DFT results

When the reaction TiCp(NH)* → Ti(Cp)* + NH* on N/Ti-terminated TiN(100) is calculated with rev-vdW-DF2 (remark: this method puts whole depositions too far uphill), the Δ$_{r}$E for separately adsorbed species is 2.29 eV.
When tetragonal P42/nmc ZrO$_{2}$ with Ti substituting 37.5% of the cations (zero external stress, random alloy modelled by one Zr$_{20}$Ti$_{12}$O$_{64}$ SQS) is calculated with HSE (remark: the same calculation in r2SCAN+rVV10 missed its lab check; the tetragonal cell is distorted, and is tetragonal only on average), the ε$_{r}$^S (static, mean) is 43.6, the smallest eigenvalue of the static ε$_{r}$ tensor at zero strain change is 21.5, the intermediate principal value of the clamped static dielectric tensor is 47.8 and the highest principal static relative permittivity at constant strain is 61.6.
When Si_2O≡Si dangling bond near the Si(001)/HfO$_{2}$ interface (0.4 Å into the Si from interface 1, the upper (001) face of Si against HfO2, total charge +1, reaction: Si-H + H on an anion → bare Si + H2) is calculated with HISS (remark: one path at one site in one model; the same calculation in HSE06 missed its lab check), the initial-state energy relative to the isolated neutral dangling bond, gas-phase H$_{2}$ and a hole at the Si valence-band maximum is -2.90 eV.
When the reaction Si-CH3 + HBr → Si-Br + CH4 of one molecule with one Si-CH3 bond in Si$_{27}$C$_{18}$O$_{45}$H$_{54}$ model of organosilicate glass (SiCOH) with a methyl-to-silicon ratio of 2:3 (for one representative 1.85 Å Si–C bond, attacked Si coordinated by 3 O and 1 C, leaving C by 3 H and 1 Si, at 108°, 112° and 113° to the breaking bond) is calculated with transition-state theory on r2SCAN+rVV10 (remark: not checked against measurements; the glass is a bond-switching model; a higher saddle may lie on the way; no tunnelling or back reaction), the log10 of the attempt frequency in s⁻¹ at 25 °C, including the zero-point energy factor is 11.8, the log10 rate coefficient (s⁻¹, molecule already at the bond, 400 °C) is -0.8, the base-10 logarithm of the per-bond reaction rate in s⁻¹ under equilibrium with the gas phase (p = 1 bar, T = 400 °C) is -5.9, the log10 of the attempt frequency in s⁻¹ at 400 °C, including the zero-point energy factor is 12.2, the log10 rate coefficient (s⁻¹, molecule already at the bond, 900 °C) is 4.9 and the base-10 logarithm of the per-bond reaction rate in s⁻¹ under equilibrium with the gas phase (p = 1 bar, T = 900 °C) is -1.0.
We ran HSE06 on r2SCAN+rVV10 geometries on layered hexagonal (held flat) GaN with Si on 6.25% of the cation sites and compensating vacancies on 2.08% of the cation sites (stress-free, one quasi-random Ga44Si3N48 cell) (remark: not checked against measurements) and found that its VBO vs. wurtzite phase, anion-site alignment is -0.42 eV and its conduction band minimum relative to that of the wurtzite phase, anion-aligned is -0.05 eV.
We ran r2SCAN-D4//ωB97X-D3(BJ) on the gas-phase dissociation InMe2(OCH2CF3) → InMe2 + OCH2CF3 (remark: not checked against measurements) and found that its bond dissociation energy (BDE) at 0 K is 3.51 eV.
When Te on C's site in C (Fd-3m) (charge -1, 1 unpaired electron, Te relaxed off the site, no free-carrier scattering) is calculated with HSE06 (partly with r2SCAN force constants) + T-matrix and Boltzmann transport (remark: the same calculation in r2SCAN missed its lab check on dopants that give free carriers; leaves out scattering by the defect's spin or reorientation; from a small supercell, whose images affect the defect strongly), the n$_{defect}$ for a 10% reduction in κ$_{L}$ at 300 K is 6.1e+17 cm⁻³ and the n$_{defect}$ for a 50% reduction in κ$_{L}$ at 300 K is 8.8e+18 cm⁻³.
We ran PW6B95-D3(BJ)//ωB97X-D3(BJ) on the vapor-phase conversion of MoO$_{2}$Cl$_{2}$ and Si$_{2}$H$_{6}$ into MoH(O)$_{2}$Cl and SiH$_{3}$SiH$_{2}$Cl by exchange of ligands (remark: not checked against measurements) and found that its ΔH of reaction at 298 K is 44.8 kJ/mol.
When the gas-phase reaction InBr3(PMe3) → InBr3 + PMe3 is calculated with PBE0-D3(BJ) (remark: this method missed its lab check), the bond-breaking enthalpy at 298 K is 143.7 kJ/mol and the entropy of reaction, ΔS$_{rxn}$ (T = 298 K, P = 1 bar) is 153 J/(mol K).
We ran r2SCAN+rVV10 on the reaction SiH2Cl2(g) → SiH2Cl* + Cl* (dissociative adsorption) at the two atoms of one dimer (bare Si and bare Si) on otherwise hydrogen-terminated silicon (001)-(2×1) with one arsenic atom just below the adsorption site (cell cross-section 2.36 nm² parallel to the surface) and found that its d(Si-Si) of the new bond, product is 2.34 angstrom and its formed Cl-Si bond length in the final state (FS) is 2.09 angstrom.
When Cu substituting for Al at the coincidence interface of Al-terminated θ-CuAl2(001) with O-terminated α-quartz SiO2(0001) (3:5 surface-cell coincidence at 15° rotation, SiO$_{2}$ strained by 3.5% and -0.4%, one antisite atom per 1.08 nm²) is calculated with RPBE (remark: not checked against measurements; an idealized interface, with no sites tried inside the SiO2; the partner has distorted; a lower structure may exist), the segregation energy at the most stable site, relative to a substitutional site in bulk CuAl$_{2}$ (negative = favorable segregation) is -0.48 eV.
When MeOH adsorbed on Si0.5Ge0.5(100)-(2×1), with one Cl on each dimer atom (coverage 0.82 per nm², intact) is calculated with RPBE-D3//r2SCAN+rVV10 (remark: not checked against measurements; one random arrangement of the alloy), the ΔE$_{ads}$ (negative means binding) is -0.18 eV.
When a freestanding 0.48-nm-diameter nanowire oriented along the [110] direction of cubic RuSi (Pm$\bar{3}$m) (wire stoichiometry Ru$_{3}$Si$_{3}$, 6 atoms in the 1D unit cell, temperature 300 K, axial current flow) is calculated with r²SCAN (remark: not checked against measurements; gapped, so only thermal carriers conduct and the value is very unsure), the Sharvin conductance is 0.388 G₀, the ballistic conductance per unit cross-sectional area is 0.167 ×10¹⁵ S/m², the Sharvin conductance per unit area relative to the bulk value is 0.387 and the electrical conductivity normalized to the bulk value for the same constant relaxation time is 0.0774.
We ran DD-RSH-CAM on a Re-for-In substitution in rhombohedral ZnInGaO$_{4}$ (R3m) and found that its ZPL energy for hole capture by the +1 charge state is 2.27 eV, its relaxation energy E$_{rel}$ (hole capture, initial charge +1) is 1.03 eV, its ⟨ħω⟩ (h⁺ capture, initial q = +1) is 70 meV, its Huang–Rhys factor S (lower bound, hole capture, q = +1) is 14.7, its classical hole capture barrier (q = +1) is 0.37 eV and its luminescence peak if a centre of charge +1 captures a hole radiatively is 1.24 eV.
When Li$_{\mathrm{i}}$ diffusion in theta-Al$_{2}$O$_{3}$ (C2/m) (path: the lowest for long-range travel along one line, charge +1) is calculated with r²SCAN (remark: not checked against measurements), the migration barrier is 0.39 eV, the pressure derivative of the migration barrier, dE_m/dP is 0.8 Å^3, the dE_m/dε for in-plane biaxial strain, (001) plane (ε > 0 in tension) is -32 meV/% and the dE_m/dε (uniaxial stress ∥ [100], tensile ε > 0) is -21 meV/%.
We ran r2SCAN with HSE06 band edges on the Co interstitial in α-AlF$_{3}$ (remark: a lower state may be missing; less sure for a partly filled d or f shell; an unsure finite-size correction; the carriers may be the host's own; a charge may not be stable; the host's gap may be too narrow; the guest may have taken a host atom's site) and found that its (+2/+3) CTL above the VBM is 0.56 eV and its (+2/+3) CTL below the CBM is 9.95 eV.
We ran one-shot HSE06 on r2SCAN+rVV10 orbitals and geometries on a substrate-free Hf$_{0.5}$Zr$_{0.5}$O$_{2}$ film 6 cation layers thick, cut parallel to the (001) plane of the tetragonal P42/nmc crystal (indexed on a 3.6 × 3.6 × 5.2 Å cell, Hf and Zr in alternate planes, at +1.5% biaxial strain, bare, held to its symmetry) (remark: not checked against measurements; keeps its phase only while its symmetry is held; the k-mesh can miss a band edge) and found that its EA (bulk band edge, mean of both faces) is 3.00 eV.
We ran RPBE on r2SCAN+rVV10 geometries on one Ir adatom on freestanding monolayer h-BN with a ring vacancy of six atoms whose 6 edge atoms each bear one H (remark: not checked against measurements; the top is a crossing of two electronic states; a trap on the path costs more to leave; assumes that the spin changes freely; leaving the opening costs more; this method shows no barrier at that structure) and found that its activation energy for penetration of the sheet from the site where it lands is -0.21 eV.
When Rh self-diffusion along the Σ11 (113)[1-10] symmetric tilt grain boundary in fcc Rh is calculated with RPBE (remark: the same calculation in r2SCAN missed its lab check), the Q along [1$\bar{1}$0] (formation + migration) is 2.15 eV, the Q along [33$\bar{2}$] (formation + migration) is 3.01 eV and the change in diffusion activation energy from bulk to boundary (direction of lowest activation energy) is -1.29 eV.
We ran B2GP-PLYP-D3(BJ)//ωB97X-D3(BJ) on the gas-phase ion-pair formation e⁻ + AlCl2(dmp) → AlCl(dmp)⁺ + Cl⁻ + e⁻ (dmp: 3-dimethylaminopropyl) (remark: not checked against measurements) and found that its E$_{th}$ (thermochemical, 0 K) is 7.09 eV.
We ran ωB97M-V//ωB97X-D3(BJ) on the gas-phase dissociative electron attachment e⁻ + CHCl2I → CHCl2 + I⁻ (remark: not checked against measurements) and found that its E$_{th}$ (thermochemical, 0 K) is -1.13 eV.
We ran r2SCAN+rVV10//rev-vdW-DF2 on SiClCH₂CHCH₂_ads → SiCH₂CHCH₂_ads + Cl_ads on silicon-terminated NiSi₂(111) (remark: not checked against measurements) and found that its Δ$_{r}$E for separately adsorbed species is -0.07 eV.
We ran scalar-relativistic r2SCAN on a pair of neutral Kr and Cd atoms in vacuum (lowest electronic state found, unrestricted calculation) and found that its net number of unpaired electrons at 0.3 Å is 2, its net number of unpaired electrons at 0.35 Å is 0.00, its net number of unpaired electrons at 0.4 Å is 2, its net number of unpaired electrons at 0.45 Å is 4, its net number of unpaired electrons at 0.5 Å is 2 and its net number of unpaired electrons at 0.6 Å is 2.
We ran GGA-PBEsol on gadolinium-doped zinc blende GaN, 50 at.% on the cation sublattice (zero external stress, random alloy modelled by one Ga$_{24}$Gd$_{24}$N$_{48}$ SQS) (remark: not checked against measurements) and found that its energy relative to the wurtzite phase is 114.5 meV per formula unit.
When the third intermediate in the aqueous cleavage of the Si-O bond of Si(OH)3-OGa(OH)2(H2O) (a cluster model of a silicate of Ga) by HF with H3O⁺ (3 further explicit waters, etchant at 1 mol/L, its parts already together, associative path; at this point: adduct) is calculated with ωB97M-V/SMD//B3LYP-D4, the WBI(Si–O_leaving) is 0.47, the IAO partial charge of the central Si is 1.95 e, the net atomic charge of the leaving O from IAO population analysis is -0.84 e and the Si-F Wiberg bond order (new bond) is 0.52.
We ran r2SCAN+rVV10 on a C atom (in C6H18HfN3; bonded to 3 H and N; one of 2 alike) of the adsorbed product of the step O-Hf(NEtMe)3* + NH3 → O-Hf(NH2)(NEtMe)2* + HNEtMe (earlier: Hf(NEtMe)4 binds at O-H and loses NEtMe as HNEtMe) on (101)-oriented α-cristobalite SiO$_{2}$ with a single-silanol surface concentration of 4.9 × 10¹⁴ cm⁻² (adsorbate coverage of 0.61 per nm²) (remark: the product may have lower forms) and found that its shortest C–H bond is 1.09 angstrom, its longest C–H bond length is 1.10 angstrom, its internuclear distance of the carbon-nitrogen bond is 1.45 angstrom and its vertical position with respect to the top non-H surface atom prior to adsorption is 3.9 angstrom.
When a substrate-free HfO$_{2}$ film 5 cation layers thick, cut parallel to the (101) plane of the tetragonal P42/nmc crystal (Miller indices referred to a 3.6 × 3.6 × 5.2 Å cell, 4 H$_{2}$O adsorbed per 45 Å² surface cell on each side) is calculated with r2SCAN+rVV10 (remark: not checked against measurements; it may have no barrier to the lower form; some molecules are loosely bound and turn easily; sensitive to the arrangement of H; only metastable), the average bond length d$_{avg}$ of O coordinated to 3 metal atoms at the surface with higher E$_{vac}$ is 2.10 angstrom, the average Bader charge of 3-fold cation-coordinated oxygen at the higher-vacuum-level surface is -1.32 e, the average bond length d$_{avg}$ of O coordinated to 4 metal atoms at the surface with higher E$_{vac}$ is 2.18 angstrom, the average Bader charge of 4-fold cation-coordinated oxygen at the higher-vacuum-level surface is -1.34 e, the mean bond distance of OH attached to 1 cation on the side with the higher vacuum level is 2.06 angstrom and the average Bader charge q(OH) at sites with 1 nearest-neighbour cation on the face of higher vacuum level is -0.67 e.
We ran HSE on polar orthorhombic (Pca21) HfO2 with N on 1.56% of the anion sites and F on 1.56% of the anion sites (stress-free, Hf32O62NF cell) (remark: not checked against measurements) and found that its Hill bulk modulus, B$_{H}$ is 222 GPa and its isotropic aggregate shear modulus, (G$_{V}$ + G$_{R}$)/2 is 118 GPa.
We ran r2SCAN+rVV10 on one Ne atom in SiOCN (amorphous, 11 at% H, model formula Si$_{40}$O$_{40}$N$_{18}$C$_{10}$H$_{14}$) (at one cell's bottleneck, in a ring of 11 Si, 2 C, 2 N and 7 O atoms, centred 2.25 Å from the nearest atom of the undisturbed glass, closest contact Ne to H 2.30 Å, at the transition state) (remark: the glass is a bond-switching model; the top is approximate, as no saddle converged) and found that its highest harmonic vibrational wavenumber of the guest in the rigid glass is 140 1/cm and its harmonic wavenumber ν̃ of the 2nd highest guest mode in a rigid glass matrix is 120 1/cm.
We ran HSE on Si migration by the interstitial mechanism in wurtzite AlN (P63mc) (path: the lowest for long-range travel within one plane, charge 0) (remark: a rival form or path lies close; not checked against measurements) and found that its pressure derivative of the migration barrier, dE_m/dP is -1.8 Å^3, its dE_m/dε for in-plane biaxial strain, (001) plane (ε > 0 in tension) is 102 meV/%, its min. dE_m/dε over orientations (uniaxial stress ∥ [100], tensile ε > 0) is -47 meV/% and its maximum strain derivative of the migration barrier over orientations, uniaxial stress along [100] (tensile strain positive) is 139 meV/%.
We ran rev-vdW-DF2 on SiH2OC(CH3)(CHC(CH3)(O)) adsorbed on Ru(10-15) (remark: some starts fell apart, so it may be short-lived) and found that its shortest adsorbate-to-substrate C–Ru bond distance is 2.18 angstrom, its shortest adsorbate-to-substrate O–Ru bond distance is 2.15 angstrom, its shortest adsorbate-to-substrate Si–Ru bond distance is 2.38 angstrom, its shortest adsorbate-to-substrate H–Ru bond distance is 1.69 angstrom, its largest C-C bond length inside the adsorbate is 1.51 angstrom and its longest C-O bond length in the adsorbate is 1.45 angstrom.
When a H-for-N substitution in monoclinic GaAl$_{7}$N$_{8}$ (Cm) (chemically ordered alloy, 4b position with a first shell of 3 Al and 1 Ga at a mean radius of 1.90 Å) is calculated with HSE, the nearest-neighbour H–Al distance, charge state -2 is 1.75 angstrom and the Δr(H) from the lattice site, q = -2 is 1.20 angstrom.